Simulation summary

| Compound | Case | Functional | Remark | Result |
|---|---|---|---|---|
| F_O in amorphous In-Ga-Zn-O (In:Ga:Zn = 10:1:1) | O site with Zn–O = 2.03 Å and In–O = 2.13, 2.16, 2.37 Å before defect formation, EF = E_CBM, chemical potentials from ½F₂ and ½O₂ | DD-PBE0 | a learned potential made the glass; not checked against measurements; one site in one model | formation energy (charge +1) -1.02 eV; formation energy (charge -1) -0.27 eV |
| phosphosilicate glass with one P to eight Si (modelled as Si32P4O74) | one H2O molecule | transition-state theory on r2SCAN+rVV10 | not checked against measurements; the glass is a bond-switching model; may hold only below about 10^4 Pa; uncertain by an order of magnitude or more; a real film may be far more permeable; in some cells a lower path may be missing, or one of the path's saddles is unconfirmed, so the barrier may be too low | log10 of the permeability in mol/(m s Pa) (dilute gas, 25 °C, median over 5 cells) -19.3 |
| hydroxylated α-cristobalite SiO₂(101) (single silanols, 4.9 OH/nm²) | F atom (in CF2O; bonded to C; one of 2 alike) of reacted COF2 (turned into CHF2O2 (with OH from the slab, on Si)), coverage 0.61 × 10¹⁴ cm⁻² | HSE06 ΔSCF on r2SCAN+rVV10 geometries | not checked against measurements; other products may be lower | core-level F 1s binding-energy shift (relative to F bonded to C in gaseous COF2) -2.56 eV |
| amorphous In-Ga-Zn oxide (In:Ga:Zn = 1:1:4) | In atom (bonded to 5 O; 2.65 Å from the defect) at interstitial H (charge +1; as a hydroxyl; nearest metals Zn at 2.3 Å, Zn at 2.4 Å, Zn at 2.5 Å, Zn at 2.6 Å and In at 2.7 Å) | LAK on r2SCAN geometries | such values missed their lab check, which had only other elements; a learned potential made the glass | quadrupole coupling C_Q of ¹¹⁵In 301 MHz |